Relaxed structures from a DFT study of these cases:
- H2 adsorbed on Cu2O(100) with 5.6 bridging OH per nm² (a model of copper's native oxide), carrying the product of O-H* + Ru(EtCp)(dmpd) → O-Ru(EtCp)* + Hdmpd
- the reaction Ru(EtCp)* + H2 → RuH(EtCp)* + H* (with that H on an atom that held the fragment) on Cu2O(100) with 5.6 bridging OH per nm² (a model of copper's native oxide), carrying the product of O-H* + Ru(EtCp)(dmpd) → O-Ru(EtCp)* + Hdmpd
- the reaction Ru(EtCp)* + H2 → RuH* + EtCpH on Cu2O(100) with 5.6 bridging OH per nm² (a model of copper's native oxide), carrying the product of O-H* + Ru(EtCp)(dmpd) → O-Ru(EtCp)* + Hdmpd

They can include metastable forms and reference structures, such as a clean host or a free molecule. Learned potentials proposed many of the starting structures, and made any amorphous part.

A slab (C7Cu64H24O40Ru), relaxed in r2SCAN+rVV10 with the first 56 atoms held:
136
Lattice="11.9648 0 0 0 11.9648 0 0 0 30" pbc="T T F"
H 2.984 0.804 6.008
H 8.967 0.816 6.012
H 5.975 3.802 6.002
H 11.955 3.81 6.005
H 2.991 6.791 6.003
H 8.97 6.787 6
H 5.982 9.79 6.003
H 11.963 9.783 6.015
O 5.976 2.989 6.521
O 11.957 2.994 6.521
O 2.989 5.976 6.522
O 8.971 5.975 6.521
O 5.98 8.975 6.521
O 11.962 8.967 6.53
O 2.984 11.954 6.526
O 8.966 11.963 6.525
Cu 1.565 0.014 7.71
Cu 4.402 0.014 7.711
Cu 7.549 0.019 7.712
Cu 10.384 0.017 7.71
Cu 1.411 3.013 7.706
Cu 4.558 3.011 7.706
Cu 7.394 3.013 7.707
Cu 10.54 3.014 7.707
Cu 1.57 6.001 7.707
Cu 4.406 5.999 7.709
Cu 7.552 5.999 7.706
Cu 10.388 6.001 7.708
Cu 1.416 8.988 7.714
Cu 4.563 8.997 7.707
Cu 7.397 8.995 7.708
Cu 10.542 8.988 7.713
O 5.975 0.001 8.656
O 2.984 2.989 8.651
O 8.967 2.991 8.653
O 5.98 5.982 8.652
O 11.962 5.983 8.652
O 2.992 8.972 8.655
O 8.968 8.971 8.656
O 11.957 11.963 8.655
Cu 2.983 1.487 9.713
Cu 5.978 1.505 9.71
Cu 8.969 1.488 9.714
Cu 11.959 1.503 9.708
Cu 2.985 4.491 9.708
Cu 5.98 4.481 9.716
Cu 8.97 4.493 9.71
Cu 11.96 4.482 9.714
Cu 2.989 7.469 9.715
Cu 5.978 7.486 9.708
Cu 8.969 7.469 9.718
Cu 11.961 7.485 9.71
Cu 2.986 10.476 9.71
Cu 5.977 10.463 9.717
Cu 8.969 10.476 9.71
Cu 11.958 10.46 9.715
O 0.033 2.989 10.787
O 5.944 2.991 10.786
O 2.98 5.977 10.792
O 8.95 5.979 10.795
O 0.033 8.97 10.785
O 6.013 8.97 10.791
O 2.975 11.962 10.793
O 8.951 11.962 10.793
Cu 10.457 0.028 11.843
Cu 7.447 2.986 11.835
Cu 10.491 2.985 11.836
Cu 10.458 5.94 11.842
Cu 10.476 8.967 11.807
Cu 1.486 0.017 11.875
Cu 1.509 2.988 11.883
Cu 4.476 2.989 11.886
Cu 1.491 5.952 11.874
Cu 4.467 5.991 11.876
Cu 7.464 5.982 11.876
Cu 1.533 8.965 11.852
Cu 4.531 8.967 11.878
Cu 7.506 8.967 11.874
Cu 4.463 11.945 11.874
Cu 7.464 11.954 11.874
O 11.941 0.06 12.926
O 8.967 2.983 12.86
O 11.944 5.904 12.923
O 5.966 5.995 12.942
O 3.026 8.964 12.926
O 9.019 8.966 12.924
O 5.964 11.941 12.937
O 2.995 2.991 12.968
Cu 9.015 1.439 13.841
Cu 9.012 4.527 13.84
Cu 0.05 7.501 13.837
Cu 0.046 10.423 13.834
Cu 2.993 1.41 13.898
Cu 0.015 1.606 13.912
Cu 6.006 1.557 13.87
Cu 0.015 4.359 13.911
Cu 6.008 4.412 13.873
Cu 3 4.57 13.903
Cu 2.975 7.403 13.89
Cu 6.124 7.562 13.882
Cu 6.123 10.376 13.88
Cu 2.969 10.529 13.883
Cu 9.11 7.447 13.97
Cu 9.114 10.486 13.97
O 0.295 8.962 14.855
O 9.029 0.048 15.04
O 6.012 2.984 15.046
O 9.024 5.919 15.037
O 0.015 2.983 15.147
O 2.948 5.99 15.082
O 6.3 8.97 15.068
O 2.926 11.948 15.066
H 7.221 8.971 15.371
H 6.837 2.983 15.546
H 9.848 0.06 15.553
H 0.855 2.983 15.623
H 9.84 5.908 15.554
H 3.755 6.003 15.611
H 3.716 11.932 15.621
Ru 10.539 8.959 15.801
H 1.416 10.192 16.745
H 8.145 7.623 16.919
H 8.171 10.33 16.922
C 8.978 8.26 17.175
C 8.992 9.676 17.178
C 10.286 7.806 17.554
C 10.307 10.11 17.561
H 10.596 6.775 17.661
H 10.626 11.136 17.666
C 11.12 8.949 17.818
C 1.406 10.111 17.832
H 1.031 7.99 17.895
H 2.437 10.01 18.177
H 1.014 11.044 18.242
C 0.578 8.911 18.275
H 0.588 8.832 19.37

A slab (C7Cu64H26O40Ru), relaxed in r2SCAN+rVV10 with the first 56 atoms held:
138
Lattice="11.9648 0 0 0 11.9648 0 0 0 30" pbc="T T F"
H 2.984 0.804 6.008
H 8.967 0.816 6.012
H 5.975 3.802 6.002
H 11.955 3.81 6.005
H 2.991 6.791 6.003
H 8.97 6.787 6
H 5.982 9.79 6.003
H 11.963 9.783 6.015
O 5.976 2.989 6.521
O 11.957 2.994 6.521
O 2.989 5.976 6.522
O 8.971 5.975 6.521
O 5.98 8.975 6.521
O 11.962 8.967 6.53
O 2.984 11.954 6.526
O 8.966 11.963 6.525
Cu 1.565 0.014 7.71
Cu 4.402 0.014 7.711
Cu 7.549 0.019 7.712
Cu 10.384 0.017 7.71
Cu 1.411 3.013 7.706
Cu 4.558 3.011 7.706
Cu 7.394 3.013 7.707
Cu 10.54 3.014 7.707
Cu 1.57 6.001 7.707
Cu 4.406 5.999 7.709
Cu 7.552 5.999 7.706
Cu 10.388 6.001 7.708
Cu 1.416 8.988 7.714
Cu 4.563 8.997 7.707
Cu 7.397 8.995 7.708
Cu 10.542 8.988 7.713
O 5.975 0.001 8.656
O 2.984 2.989 8.651
O 8.967 2.991 8.653
O 5.98 5.982 8.652
O 11.962 5.983 8.652
O 2.992 8.972 8.655
O 8.968 8.971 8.656
O 11.957 11.963 8.655
Cu 2.983 1.487 9.713
Cu 5.978 1.505 9.71
Cu 8.969 1.488 9.714
Cu 11.959 1.503 9.708
Cu 2.985 4.491 9.708
Cu 5.98 4.481 9.716
Cu 8.97 4.493 9.71
Cu 11.96 4.482 9.714
Cu 2.989 7.469 9.715
Cu 5.978 7.486 9.708
Cu 8.969 7.469 9.718
Cu 11.961 7.485 9.71
Cu 2.986 10.476 9.71
Cu 5.977 10.463 9.717
Cu 8.969 10.476 9.71
Cu 11.958 10.46 9.715
O 0.026 2.99 10.786
O 5.94 2.991 10.786
O 2.981 5.977 10.791
O 8.947 5.979 10.795
O 0.031 8.97 10.786
O 6.012 8.97 10.792
O 2.977 11.962 10.793
O 8.958 11.962 10.794
Cu 10.463 0.024 11.847
Cu 7.443 2.982 11.835
Cu 10.484 2.982 11.836
Cu 10.456 5.95 11.842
Cu 10.475 8.972 11.811
Cu 1.492 0.014 11.878
Cu 1.502 2.983 11.883
Cu 4.471 2.985 11.885
Cu 1.49 5.96 11.868
Cu 4.465 5.99 11.877
Cu 7.461 5.982 11.876
Cu 1.53 8.966 11.854
Cu 4.53 8.964 11.879
Cu 7.505 8.971 11.875
Cu 4.468 11.945 11.871
Cu 7.471 11.954 11.873
O 11.948 0.055 12.93
O 8.962 2.971 12.861
O 11.944 5.927 12.918
O 5.964 5.994 12.944
O 3.024 8.962 12.926
O 9.018 8.978 12.928
O 5.969 11.943 12.934
O 2.988 2.979 12.965
Cu 9.016 1.431 13.849
Cu 9.009 4.522 13.832
Cu 0.045 7.52 13.842
Cu 0.047 10.426 13.85
Cu 3.007 1.399 13.897
Cu 6.007 1.557 13.869
Cu 11.955 1.614 13.898
Cu 6.002 4.411 13.873
Cu 11.962 4.38 13.903
Cu 2.978 4.558 13.898
Cu 2.955 7.399 13.886
Cu 6.125 7.562 13.882
Cu 6.122 10.378 13.878
Cu 2.992 10.524 13.886
Cu 9.103 7.452 13.965
Cu 9.113 10.49 13.983
O 0.281 8.972 14.881
O 6.005 2.982 15.046
O 9.018 5.918 15.023
O 9.033 0.047 15.058
O 11.927 2.997 15.126
O 2.9 5.981 15.069
O 6.298 8.972 15.065
O 2.98 11.941 15.075
H 7.219 8.975 15.369
H 6.829 2.983 15.549
H 9.834 5.908 15.541
H 9.854 0.061 15.569
H 0.781 2.985 15.637
H 3.684 5.994 15.633
H 3.797 11.935 15.59
Ru 10.518 8.957 15.815
H 1.111 0.496 16.7
H 1.365 7.647 16.771
H 8.118 7.6 16.896
H 8.134 10.307 16.938
H 0.673 0.805 17.22
C 8.947 8.236 17.168
C 8.955 9.652 17.19
H 10.555 6.744 17.641
C 10.253 7.777 17.551
C 10.266 10.081 17.587
H 10.591 11.104 17.711
C 11.081 8.92 17.837
C 1.342 7.714 17.859
H 1.009 9.842 17.942
H 2.37 7.786 18.219
H 0.923 6.785 18.252
C 0.535 8.926 18.307
H 0.535 8.993 19.403

A slab (C7Cu64H26O40Ru), relaxed in r2SCAN+rVV10 with the first 56 atoms held:
138
Lattice="11.9648 0 0 0 11.9648 0 0 0 30" pbc="T T F"
H 2.984 0.804 6.008
H 8.967 0.816 6.012
H 5.975 3.802 6.002
H 11.955 3.81 6.005
H 2.991 6.791 6.003
H 8.97 6.787 6
H 5.982 9.79 6.003
H 11.963 9.783 6.015
O 5.976 2.989 6.521
O 11.957 2.994 6.521
O 2.989 5.976 6.522
O 8.971 5.975 6.521
O 5.98 8.975 6.521
O 11.962 8.967 6.53
O 2.984 11.954 6.526
O 8.966 11.963 6.525
Cu 1.565 0.014 7.71
Cu 4.402 0.014 7.711
Cu 7.549 0.019 7.712
Cu 10.384 0.017 7.71
Cu 1.411 3.013 7.706
Cu 4.558 3.011 7.706
Cu 7.394 3.013 7.707
Cu 10.54 3.014 7.707
Cu 1.57 6.001 7.707
Cu 4.406 5.999 7.709
Cu 7.552 5.999 7.706
Cu 10.388 6.001 7.708
Cu 1.416 8.988 7.714
Cu 4.563 8.997 7.707
Cu 7.397 8.995 7.708
Cu 10.542 8.988 7.713
O 5.975 0.001 8.656
O 2.984 2.989 8.651
O 8.967 2.991 8.653
O 5.98 5.982 8.652
O 11.962 5.983 8.652
O 2.992 8.972 8.655
O 8.968 8.971 8.656
O 11.957 11.963 8.655
Cu 2.983 1.487 9.713
Cu 5.978 1.505 9.71
Cu 8.969 1.488 9.714
Cu 11.959 1.503 9.708
Cu 2.985 4.491 9.708
Cu 5.98 4.481 9.716
Cu 8.97 4.493 9.71
Cu 11.96 4.482 9.714
Cu 2.989 7.469 9.715
Cu 5.978 7.486 9.708
Cu 8.969 7.469 9.718
Cu 11.961 7.485 9.71
Cu 2.986 10.476 9.71
Cu 5.977 10.463 9.717
Cu 8.969 10.476 9.71
Cu 11.958 10.46 9.715
O 0.03 2.99 10.786
O 5.938 2.991 10.786
O 2.98 5.977 10.791
O 8.953 5.979 10.795
O 0.031 8.97 10.786
O 6.011 8.97 10.791
O 2.977 11.962 10.793
O 8.958 11.962 10.794
Cu 10.463 0.019 11.847
Cu 7.443 2.983 11.832
Cu 10.488 2.983 11.834
Cu 10.461 5.952 11.844
Cu 10.475 8.972 11.81
Cu 1.492 0.009 11.879
Cu 1.504 2.984 11.884
Cu 4.469 2.986 11.887
Cu 1.492 5.962 11.873
Cu 4.466 5.988 11.874
Cu 7.465 5.981 11.874
Cu 1.528 8.965 11.856
Cu 4.528 8.964 11.878
Cu 7.504 8.97 11.873
Cu 4.467 11.945 11.872
Cu 7.47 11.954 11.873
O 11.948 0.044 12.931
O 8.963 2.976 12.857
O 11.947 5.93 12.924
O 5.966 5.992 12.939
O 3.023 8.961 12.926
O 9.016 8.975 12.925
O 5.969 11.943 12.934
O 2.988 2.982 12.97
Cu 9.019 1.435 13.843
Cu 9.007 4.525 13.831
Cu 3.008 1.4 13.899
Cu 6.008 1.558 13.869
Cu 11.957 1.606 13.893
Cu 0.002 4.379 13.902
Cu 6.008 4.41 13.871
Cu 2.996 4.562 13.902
Cu 2.976 7.399 13.889
Cu 0.051 7.519 13.854
Cu 6.122 7.56 13.877
Cu 0.048 10.416 13.855
Cu 6.12 10.377 13.877
Cu 2.989 10.524 13.885
Cu 9.099 7.449 13.963
Cu 9.112 10.491 13.976
O 0.281 8.968 14.896
O 9.034 0.051 15.049
O 6.013 2.983 15.046
O 9.013 5.919 15.026
O 11.936 2.991 15.12
O 2.95 5.984 15.078
O 6.296 8.969 15.062
O 2.975 11.94 15.074
H 7.217 8.969 15.365
H 6.839 2.983 15.545
H 9.828 5.91 15.545
H 9.854 0.063 15.56
H 0.793 2.976 15.626
H 3.756 5.996 15.608
H 3.788 11.929 15.595
Ru 10.508 8.96 15.81
H 1.099 0.471 16.702
H 8.111 7.605 16.903
H 8.122 10.312 16.931
H 0.667 0.782 17.226
C 8.94 8.244 17.169
C 8.946 9.661 17.184
C 10.247 7.79 17.552
C 10.257 10.096 17.576
H 10.56 6.76 17.653
H 10.579 11.121 17.694
C 11.076 8.937 17.822
H 1.022 8.035 17.891
H 1.049 9.785 17.853
C 0.528 8.927 18.286
C 0.631 8.96 19.812
H 1.675 8.947 20.131
H 0.166 9.862 20.214
H 0.129 8.1 20.257

A slab (C7Cu64H24O40Ru), relaxed in r2SCAN+rVV10 with the first 56 atoms held:
136
Lattice="11.9648 0 0 0 11.9648 0 0 0 30" pbc="T T F"
H 2.984 0.804 6.008
H 8.967 0.816 6.012
H 5.975 3.802 6.002
H 11.955 3.81 6.005
H 2.991 6.791 6.003
H 8.97 6.787 6
H -0.001 9.783 6.015
H 5.982 9.79 6.003
O 5.976 2.989 6.521
O 11.957 2.994 6.521
O 2.989 5.976 6.522
O 8.971 5.975 6.521
O 5.98 8.975 6.521
O 11.962 8.967 6.53
O 2.984 11.954 6.526
O 8.966 11.963 6.525
Cu 1.565 0.014 7.71
Cu 4.402 0.014 7.711
Cu 7.549 0.019 7.712
Cu 10.384 0.017 7.71
Cu 1.411 3.013 7.706
Cu 4.558 3.011 7.706
Cu 7.394 3.013 7.707
Cu 10.54 3.014 7.707
Cu 1.57 6.001 7.706
Cu 4.406 5.999 7.708
Cu 7.552 5.999 7.706
Cu 10.388 6.001 7.708
Cu 1.416 8.988 7.714
Cu 4.563 8.997 7.706
Cu 7.397 8.995 7.708
Cu 10.542 8.988 7.713
O 5.975 0.001 8.656
O 2.984 2.988 8.651
O 8.967 2.99 8.653
O 5.98 5.982 8.652
O 11.962 5.983 8.652
O 2.992 8.972 8.655
O 8.968 8.971 8.656
O 11.957 11.963 8.655
Cu 2.983 1.487 9.714
Cu 5.978 1.505 9.71
Cu 8.969 1.488 9.714
Cu 11.958 1.503 9.708
Cu 2.985 4.491 9.708
Cu 5.98 4.481 9.716
Cu 8.97 4.493 9.71
Cu 11.96 4.482 9.714
Cu 2.989 7.469 9.715
Cu 5.978 7.486 9.708
Cu 8.969 7.469 9.718
Cu 11.961 7.485 9.71
Cu 2.986 10.476 9.71
Cu 5.977 10.464 9.718
Cu 8.969 10.476 9.71
Cu 11.958 10.46 9.715
O 0.032 2.99 10.787
O 5.947 2.99 10.786
O 2.978 5.978 10.792
O 8.951 5.979 10.795
O 0.037 8.97 10.784
O 6.013 8.971 10.792
O 2.976 11.961 10.794
O 8.946 11.961 10.793
Cu 10.453 0.035 11.841
Cu 7.449 2.987 11.835
Cu 10.492 2.987 11.838
Cu 10.459 5.943 11.844
Cu 10.479 8.968 11.805
Cu 1.486 0.024 11.875
Cu 1.51 2.986 11.881
Cu 4.478 2.984 11.885
Cu 1.49 5.955 11.874
Cu 4.466 5.991 11.874
Cu 7.464 5.98 11.875
Cu 1.536 8.974 11.852
Cu 4.532 8.972 11.881
Cu 7.507 8.967 11.873
Cu 4.463 11.944 11.877
Cu 7.461 11.952 11.875
O 11.937 0.078 12.923
O 8.968 2.986 12.862
O 11.945 5.911 12.925
O 5.965 5.993 12.94
O 3.027 8.977 12.929
O 9.022 8.964 12.921
O 5.963 11.937 12.942
O 2.997 2.982 12.966
Cu 9.011 1.44 13.84
Cu 9.01 4.53 13.842
Cu 0.052 7.515 13.827
Cu 0.048 10.443 13.833
Cu 2.991 1.405 13.903
Cu 0.015 1.621 13.915
Cu 6.008 1.555 13.872
Cu 0.017 4.368 13.916
Cu 6.007 4.411 13.872
Cu 2.999 4.563 13.896
Cu 2.975 7.41 13.882
Cu 6.126 7.557 13.884
Cu 6.129 10.371 13.882
Cu 2.966 10.537 13.893
Cu 9.111 7.445 13.969
Cu 9.112 10.483 13.968
O 0.297 8.979 14.846
O 9.023 0.046 15.035
O 6.012 2.983 15.046
O 9.02 5.921 15.041
O 2.933 5.989 15.065
O 6.306 8.964 15.069
O 2.933 11.951 15.084
O 0.017 2.994 15.154
H 7.228 8.965 15.371
H 6.837 2.984 15.547
H 9.839 0.059 15.552
H 0.859 2.997 15.627
H 9.836 5.908 15.558
H 3.721 6.004 15.621
H 3.738 11.941 15.616
Ru 10.543 8.965 15.793
H 1.401 7.666 16.726
H 8.157 7.628 16.934
H 8.175 10.335 16.922
C 8.989 8.269 17.181
C 9 9.685 17.175
C 10.317 10.12 17.548
C 10.3 7.816 17.553
H 10.603 6.784 17.658
H 10.643 11.146 17.651
C 1.397 7.755 17.813
C 11.135 8.963 17.806
H 1.065 9.885 17.858
H 0.987 6.833 18.232
H 2.431 7.836 18.153
C 0.597 8.977 18.25
H 0.617 9.066 19.345

A slab (C7Cu64H26O40Ru), relaxed in r2SCAN+rVV10 with the first 56 atoms held:
138
Lattice="11.9648 0 0 0 11.9648 0 0 0 30" pbc="T T F"
H 2.984 0.804 6.008
H 8.967 0.816 6.012
H 5.975 3.802 6.002
H 11.955 3.81 6.005
H 2.991 6.791 6.003
H 8.97 6.787 6
H -0.001 9.783 6.015
H 5.982 9.79 6.003
O 5.976 2.989 6.521
O 11.957 2.994 6.521
O 2.989 5.976 6.522
O 8.971 5.975 6.521
O 5.98 8.975 6.521
O 11.962 8.967 6.53
O 2.984 11.954 6.526
O 8.966 11.963 6.525
Cu 1.565 0.014 7.71
Cu 4.402 0.014 7.711
Cu 7.549 0.019 7.712
Cu 10.384 0.017 7.71
Cu 1.411 3.013 7.706
Cu 4.558 3.011 7.706
Cu 7.394 3.013 7.707
Cu 10.54 3.014 7.707
Cu 1.57 6.001 7.706
Cu 4.406 5.999 7.708
Cu 7.552 5.999 7.706
Cu 10.388 6.001 7.708
Cu 1.416 8.988 7.714
Cu 4.563 8.997 7.706
Cu 7.397 8.995 7.708
Cu 10.542 8.988 7.713
O 5.975 0.001 8.656
O 2.984 2.988 8.651
O 8.967 2.99 8.653
O 5.98 5.982 8.652
O 11.962 5.983 8.652
O 2.992 8.972 8.655
O 8.968 8.971 8.656
O 11.957 11.963 8.655
Cu 2.983 1.487 9.714
Cu 5.978 1.505 9.71
Cu 8.969 1.488 9.714
Cu 11.958 1.503 9.708
Cu 2.985 4.491 9.708
Cu 5.98 4.481 9.716
Cu 8.97 4.493 9.71
Cu 11.96 4.482 9.714
Cu 2.989 7.469 9.715
Cu 5.978 7.486 9.708
Cu 8.969 7.469 9.718
Cu 11.961 7.485 9.71
Cu 2.986 10.476 9.71
Cu 5.977 10.464 9.718
Cu 8.969 10.476 9.71
Cu 11.958 10.46 9.715
O 8.993 0 10.796
O 6.008 2.99 10.791
O 11.943 2.989 10.783
O 2.995 5.975 10.785
O 8.995 5.976 10.794
O 5.945 8.972 10.784
O 11.946 8.972 10.796
O 2.982 11.961 10.799
Cu 4.495 0.018 11.835
Cu 1.493 2.986 11.812
Cu 4.506 2.975 11.848
Cu 1.492 8.92 11.841
Cu 7.448 8.969 11.834
Cu 10.439 8.974 11.849
Cu 7.49 0 11.861
Cu 7.498 2.987 11.871
Cu 10.471 2.999 11.871
Cu 1.515 6.019 11.874
Cu 4.494 5.955 11.851
Cu 7.499 5.969 11.861
Cu 10.483 6.003 11.877
Cu 4.473 8.973 11.883
Cu 1.49 11.922 11.862
Cu 10.472 11.941 11.898
O 2.984 2.967 12.875
O 8.992 2.995 12.949
O 5.994 5.959 12.915
O 0.022 6.072 12.943
O 2.973 8.879 12.922
O 8.934 8.963 12.906
O 5.977 11.962 12.913
O 0.016 11.871 12.953
Cu 0.121 4.457 13.803
Cu 3.069 4.525 13.848
Cu 6.083 10.386 13.841
Cu 8.94 10.546 13.847
Cu 3.086 1.43 13.882
Cu 8.959 1.414 13.874
Cu 5.994 1.566 13.877
Cu 6.015 4.392 13.872
Cu 8.94 4.566 13.893
Cu 3.098 7.299 13.867
Cu 8.894 7.383 13.856
Cu 6.019 7.539 13.854
Cu 11.666 7.585 13.932
Cu 0.237 1.408 13.976
Cu 11.717 10.406 14.048
Cu 2.181 9.733 14.368
O 0.223 3.003 14.93
H 3.835 11.417 14.941
O 6.006 8.972 15.024
O 5.987 2.984 15.067
O 3.105 5.901 15.082
O 8.841 5.982 15.076
O 11.225 8.926 15.123
O 8.969 11.959 15.054
O 3.309 0.212 15.222
H 1.051 3.058 15.424
H 9.835 11.944 15.485
H 6.801 2.978 15.586
H 3.944 5.887 15.559
H 9.64 6.018 15.616
H 6.798 8.958 15.574
H 11.886 8.964 15.828
H 1.999 9.96 15.903
Ru 1.43 11.584 16.03
H 3.2 2.658 16.168
H 11.226 1.561 16.655
H 10.691 10.878 17.041
C 11.888 0.83 17.098
C 3.194 2.71 17.26
C 11.61 11.397 17.27
H 1.103 3.251 17.431
H 3.588 3.686 17.548
C 1.209 1.138 17.626
H 3.888 1.941 17.603
C 1.795 2.503 17.832
C 0.79 10.822 17.892
C 1.77 11.858 18.087
H 0.909 9.786 18.172
H 2.74 11.731 18.547
H 1.82 2.685 18.913

A slab (C7Cu64H26O40Ru), relaxed in r2SCAN+rVV10 with the first 56 atoms held:
138
Lattice="11.9648 0 0 0 11.9648 0 0 0 30" pbc="T T F"
H 2.984 0.804 6.008
H 8.967 0.816 6.012
H 5.975 3.802 6.002
H 11.955 3.81 6.005
H 2.991 6.791 6.003
H 8.97 6.787 6
H 5.982 9.79 6.003
H 11.963 9.783 6.015
O 5.976 2.989 6.521
O 11.957 2.994 6.521
O 2.989 5.976 6.522
O 8.971 5.975 6.521
O 5.98 8.975 6.521
O 11.962 8.967 6.53
O 2.984 11.954 6.526
O 8.966 11.963 6.525
Cu 1.565 0.014 7.71
Cu 4.402 0.014 7.711
Cu 7.549 0.019 7.712
Cu 10.384 0.017 7.71
Cu 1.411 3.013 7.706
Cu 4.558 3.011 7.706
Cu 7.394 3.013 7.707
Cu 10.54 3.014 7.707
Cu 1.57 6.001 7.707
Cu 4.406 5.999 7.709
Cu 7.552 5.999 7.706
Cu 10.388 6.001 7.708
Cu 1.416 8.988 7.714
Cu 4.563 8.997 7.707
Cu 7.397 8.995 7.708
Cu 10.542 8.988 7.713
O 5.975 0.001 8.656
O 2.984 2.989 8.651
O 8.967 2.991 8.653
O 5.98 5.982 8.652
O 11.962 5.983 8.652
O 2.992 8.972 8.655
O 8.968 8.971 8.656
O 11.957 11.963 8.655
Cu 2.983 1.487 9.713
Cu 5.978 1.505 9.71
Cu 8.969 1.488 9.714
Cu 11.959 1.503 9.708
Cu 2.985 4.491 9.708
Cu 5.98 4.481 9.716
Cu 8.97 4.493 9.71
Cu 11.96 4.482 9.714
Cu 2.989 7.469 9.715
Cu 5.978 7.486 9.708
Cu 8.969 7.469 9.718
Cu 11.961 7.485 9.71
Cu 2.986 10.476 9.71
Cu 5.977 10.463 9.717
Cu 8.969 10.476 9.71
Cu 11.958 10.46 9.715
O 0.029 2.989 10.786
O 5.94 2.99 10.786
O 2.981 5.977 10.792
O 8.957 5.979 10.795
O 0.032 8.97 10.786
O 6.013 8.97 10.792
O 2.978 11.962 10.793
O 8.948 11.962 10.793
Cu 10.455 0.022 11.842
Cu 7.444 2.991 11.834
Cu 10.486 2.989 11.835
Cu 10.464 5.948 11.845
Cu 10.476 8.964 11.81
Cu 1.488 0.012 11.872
Cu 1.503 2.988 11.884
Cu 4.471 2.988 11.886
Cu 1.495 5.957 11.876
Cu 4.469 5.991 11.872
Cu 7.47 5.982 11.876
Cu 1.53 8.968 11.854
Cu 4.531 8.97 11.878
Cu 7.506 8.964 11.875
Cu 4.464 11.946 11.876
Cu 7.462 11.954 11.875
O 11.942 0.046 12.921
O 8.963 2.995 12.86
O 11.95 5.916 12.927
O 5.969 5.993 12.937
O 3.025 8.972 12.925
O 9.018 8.959 12.927
O 5.964 11.942 12.941
O 2.989 2.991 12.967
Cu 9.005 1.446 13.833
Cu 9.021 4.536 13.846
Cu 0.047 7.51 13.847
Cu 0.045 10.416 13.842
Cu 2.985 1.412 13.9
Cu 6.006 1.559 13.872
Cu 11.962 1.592 13.906
Cu 6.008 4.413 13.871
Cu 11.955 4.358 13.897
Cu 3.01 4.571 13.899
Cu 2.99 7.409 13.886
Cu 6.123 7.559 13.879
Cu 6.125 10.375 13.881
Cu 2.963 10.534 13.885
Cu 9.117 7.445 13.981
Cu 9.101 10.485 13.966
O 0.284 8.964 14.879
O 9.013 0.052 15.027
O 6.011 2.987 15.047
O 11.928 2.976 15.127
O 9.04 5.921 15.053
O 2.977 5.995 15.076
O 6.3 8.966 15.065
O 2.915 11.952 15.07
H 7.221 8.965 15.368
H 9.828 0.062 15.545
H 6.836 2.986 15.548
H 0.782 2.99 15.638
H 9.86 5.907 15.564
H 3.791 6.005 15.595
H 3.702 11.938 15.628
Ru 10.522 8.981 15.815
H 1.109 5.472 16.708
H 1.354 10.303 16.767
H 8.143 7.62 16.93
H 8.114 10.326 16.898
H 0.686 5.157 17.236
C 8.961 8.277 17.186
C 8.945 9.693 17.168
C 10.273 7.853 17.583
C 10.249 10.157 17.552
H 10.547 11.191 17.644
H 10.603 6.83 17.705
C 11.083 9.017 17.836
H 1.014 8.102 17.939
C 1.339 10.232 17.856
H 2.37 10.158 18.207
C 0.537 9.016 18.305
H 0.923 11.158 18.256
H 0.541 8.949 19.401
